First-principles data

amorphous In-Zn mixed oxide with a molar In-to-Zn ratio of 1:1, O atom (bonded to 3 In at 2.11 to 2.13 Å), pristine, quenched model 5
functional: HSE06 on r²SCAN geometries
remark: such values missed their lab check; a learned potential made the glass
¹⁷O NMR quadrupolar coupling parameter C_Q: 3.82 MHz

amorphous Ga-Zn mixed oxide with a molar Ga-to-Zn ratio of 5:1, O atom (bonded to 3 Ga at 1.89 to 1.94 Å) (the lower in coupling of 2 such), pristine, quenched model 6
functional: DFT (r2SCAN)
remark: such values missed their lab check; a learned potential made the glass
¹⁷O NMR quadrupolar coupling parameter C_Q: 4.50 MHz
electric field gradient asymmetry parameter: 0.45

amorphous InGaZnO_x (In/Ga/Zn molar ratio 1/3/6), O atom (bonded to 1 In, 2 Ga and 1 Zn; 2.83 Å from the defect) at an O vacancy (charge +2; the missing O was bonded to 1 Ga and 3 Zn; nearest metals Zn at 1.7 Å, Ga at 2.3 Å, Ga at 2.6 Å, Zn at 2.8 Å and Zn at 2.8 Å)
functional: HSE06 on r²SCAN geometries
remark: such values missed their lab check; a learned potential made the glass; includes a lasting rearrangement of the glass
¹⁷O NMR quadrupolar coupling parameter C_Q: -2.05 MHz

amorphous In-Ga mixed oxide with a molar In-to-Ga ratio of 3:1, O atom (neighbours Ga at 1.87 Å (which has 5 O), In at 2.17 Å (5 O), In at 2.21 Å (6 O), In at 2.30 Å (5 O); 2.55 Å from the defect) at an O vacancy holding two H (charge 0; as two H on metals; the missing O was bonded to 3 In and 1 Ga; nearest metals In at 2.1 Å, Ga at 2.2 Å, In at 2.3 Å, In at 2.4 Å and In at 3.3 Å)
functional: DFT (r2SCAN)
remark: such values missed their lab check; a learned potential made the glass
¹⁷O NMR quadrupolar coupling parameter C_Q: -2.27 MHz
electric field gradient asymmetry parameter: 0.68

amorphous In-Ga mixed oxide with a molar In-to-Ga ratio of 2:1, O atom (bonded to 2 In and 2 Ga at 1.91 to 2.32 Å), pristine, quenched model 7
functional: HSE06 on r²SCAN geometries
remark: such values missed their lab check; a learned potential made the glass
¹⁷O NMR quadrupolar coupling parameter C_Q: 2.81 MHz

amorphous InGaZnO_x (In/Ga/Zn molar ratio 3/1/1), O atom (bonded to 1 In, 1 Ga and 1 Zn; 3.62 Å from the defect) at interstitial H (charge +1; as a hydroxyl; nearest metals In at 2.5 Å, Ga at 2.6 Å, Zn at 2.6 Å, In at 2.6 Å and In at 2.7 Å)
functional: HSE06 on r²SCAN geometries
remark: such values missed their lab check; a learned potential made the glass
¹⁷O NMR quadrupolar coupling parameter C_Q: 4.53 MHz

amorphous In-Zn mixed oxide with a molar In-to-Zn ratio of 5:1, O atom (bonded to 4 In at 2.10 to 2.25 Å), pristine, quenched model 7
functional: DFT (r2SCAN)
remark: such values missed their lab check; a learned potential made the glass
¹⁷O NMR quadrupolar coupling parameter C_Q: 0.81 MHz
electric field gradient asymmetry parameter: 0.33

amorphous InGaZnO_x (In/Ga/Zn molar ratio 2/3/1), O atom (bonded to 3 In and 1 Zn at 2.13 to 2.23 Å), pristine, quenched model 5
functional: DFT (r2SCAN)
remark: such values missed their lab check; a learned potential made the glass
¹⁷O NMR quadrupolar coupling parameter C_Q: 2.67 MHz
electric field gradient asymmetry parameter: 0.27